We ran HSE06 ΔSCF on r2SCAN geometries on a metal with a share of the trapped electrons at an O vacancy holding one H (charge -1; with two electrons trapped on metals) in a-InGaZnO$_4$ obtained at a quenching rate of 270 K ps⁻¹ (remark: not checked against measurements; a learned potential made the glass; without the cell's charged background, about 0.2 eV higher per unit of positive charge; most sites may ionize in a larger cell; some sites aren't minima in HSE06; most sites include a lasting rearrangement of the glass; most sites are probably less stable than at charge +1) and found that its core-level In 3d binding-energy shift (relative to its element's mean in the defect-free film, mean over 28 sites where that is In) is -0.41 eV, its core-level In 3d binding-energy shift (relative to its element's mean in the defect-free film, lowest of 28 sites where that is In) is -1.20 eV, its core-level In 3d binding-energy shift (relative to its element's mean in the defect-free film, highest of 28 sites where that is In) is 0.46 eV, its core-level In 3d binding-energy shift (relative to its element's mean in the defect-free film, mean over the 10 sites where it's bonded to 3 O) is -0.36 eV, its core-level In 3d binding-energy shift (relative to its element's mean in the defect-free film, mean over the 9 sites where it's bonded to 4 O) is -0.47 eV and its core-level In 3d binding-energy shift (relative to its element's mean in the defect-free film, mean over the 7 sites where it's bonded to 5 O) is -0.55 eV.

When the nearest metal to an H on metal at an O vacancy holding two H (charge +2) in amorphous In-Ga-Zn oxide (In:Ga:Zn = 4:1:1) is calculated with LAK ΔSCF on r2SCAN geometries (remark: not checked against measurements; a learned potential made the glass; without the cell's charged background, about 0.2 eV higher per unit of positive charge; some sites aren't minima in HSE06; some sites include a lasting rearrangement of the glass), the core-level In 3d binding-energy shift (relative to its element's mean in the defect-free film, mean over 6 sites where that is In) is 0.21 eV, the core-level In 3d binding-energy shift (relative to its element's mean in the defect-free film, lowest of 6 sites where that is In) is -0.02 eV, the core-level In 3d binding-energy shift (relative to its element's mean in the defect-free film, highest of 6 sites where that is In) is 0.47 eV, the core-level In 3d binding-energy shift (relative to its element's mean in the defect-free film, mean over the 3 sites where it's bonded to 4 O and 1 H) is 0.29 eV and the core-level In 3d binding-energy shift (relative to its element's mean in the defect-free film, mean over the 3 sites where it's bonded to 5 O and 1 H) is 0.12 eV.

When an In atom (with a share of the trapped electrons; neighbours O at 2.11, 2.13, 2.16 and 2.40 Å; nearest metal In at 2.86 Å; 1.75 Å from the defect) at an O vacancy with one H 3.2 Å away (charge -1; as H on metal; the missing O was bonded to 4 In; the metals nearest to the vacant site are In at 1.8 Å, In at 1.8 Å, In at 2.4 Å, In at 3.8 Å and In at 3.8 Å) in amorphous In-Ga mixed oxide with a molar In-to-Ga ratio of 3:1 is calculated with LAK ΔSCF on r2SCAN geometries (remark: not checked against measurements; a learned potential made the glass; metals trap two of the electrons, and in HSE06 such forms are almost never as stable as charge +1; without the cell's charged background, about 0.2 eV higher per unit of positive charge), the core-level In 3d binding-energy shift (relative to its element's mean in the defect-free film) is -0.76 eV.

We ran r2SCAN ΔSCF on an In atom (with a share of the trapped electrons; neighbours O at 2.12, 2.22, 2.29 and 2.38 Å; nearest metal Zn at 2.84 Å; 1.95 Å from the defect) at an O vacancy with one H 3.6 Å away (charge -1; as H on metal; the missing O was bonded to 1 In and 3 Zn; the metals nearest to the vacant site are In at 2.0 Å, Zn at 2.1 Å, In at 2.4 Å, In at 2.6 Å and Zn at 3.1 Å) in amorphous In-Zn oxide (In:Zn = 1:1) (remark: not checked against measurements; a learned potential made the glass; it may ionize in a larger cell; metals trap two of the electrons, and in HSE06 such forms are almost never as stable as charge +1; without the cell's charged background, about 0.2 eV higher per unit of positive charge) and found that its core-level In 3d binding-energy shift (relative to its element's mean in the defect-free film) is -0.63 eV.

When an In atom (with a share of the trapped electrons; neighbours O at 2.14, 2.18, 2.23, 2.32 and 2.45 Å; nearest metal In at 3.03 Å; 2.69 Å from the defect) at interstitial H (charge -1; as a hydroxyl; nearest metals In at 2.6 Å, In at 2.7 Å, In at 2.7 Å, In at 3.0 Å and In at 3.1 Å) in amorphous In-Zn oxide (In:Zn = 5:1) is calculated with LAK ΔSCF on r2SCAN geometries (remark: not checked against measurements; a learned potential made the glass; it may ionize in a larger cell; metals trap two of the electrons, and in HSE06 such forms are almost never as stable as charge +1; includes a lasting rearrangement of the glass; without the cell's charged background, about 0.2 eV higher per unit of positive charge), the core-level In 3d binding-energy shift (relative to its element's mean in the defect-free film) is -0.61 eV.

We ran HSE06 ΔSCF on r2SCAN geometries on an In atom (with a share of the trapped electrons; neighbours O at 2.19, 2.20, 2.25, 2.33 and 2.50 Å; nearest metal In at 2.95 Å; 2.49 Å from the defect) at an O vacancy holding one H (charge -1; as H on metal; the missing O was bonded to 1 In, 1 Ga and 1 Zn; nearest metals In at 1.9 Å, Ga at 2.0 Å, Zn at 2.4 Å, In at 2.5 Å and Ga at 3.0 Å) in amorphous phase of In-Ga-Zn-O with 3:2:1 cation stoichiometry (remark: not checked against measurements; a learned potential made the glass; it may ionize in a larger cell; metals trap two of the electrons, and in HSE06 such forms are almost never as stable as charge +1; includes a lasting rearrangement of the glass; without the cell's charged background, about 0.2 eV higher per unit of positive charge) and found that its core-level In 3d binding-energy shift (relative to its element's mean in the defect-free film) is -0.25 eV.

We ran r2SCAN ΔSCF on an In atom (with a share of the trapped electrons; neighbours O at 2.11, 2.17, 2.20, 2.27 and 2.34 Å; nearest metal In at 2.87 Å; 2.09 Å from the defect) at an O vacancy (charge 0; the missing O was bonded to 3 In; nearest metals In at 1.7 Å, In at 2.1 Å, In at 3.4 Å, In at 3.6 Å and In at 3.8 Å) in amorphous In-Zn mixed oxide with a molar In-to-Zn ratio of 2:1 (remark: not checked against measurements; a learned potential made the glass; it may ionize in a larger cell) and found that its core-level In 3d binding-energy shift (relative to its element's mean in the defect-free film) is -0.61 eV.

We ran LAK ΔSCF on r2SCAN geometries on an In atom (with a share of the trapped electrons; neighbours O at 2.12, 2.18, 2.30 and 2.52 Å; nearest metal Zn at 3.11 Å; 3.77 Å from the defect) at interstitial H (charge -1; as a hydroxyl; nearest metals Zn at 2.5 Å, Zn at 2.8 Å, In at 2.8 Å, In at 2.8 Å and Zn at 2.8 Å) in amorphous In-Ga-Zn oxide (In:Ga:Zn = 5:1:3) (remark: not checked against measurements; a learned potential made the glass; it may ionize in a larger cell; metals trap two of the electrons, and in HSE06 such forms are almost never as stable as charge +1; includes a lasting rearrangement of the glass; without the cell's charged background, about 0.2 eV higher per unit of positive charge) and found that its core-level In 3d binding-energy shift (relative to its element's mean in the defect-free film) is -0.95 eV.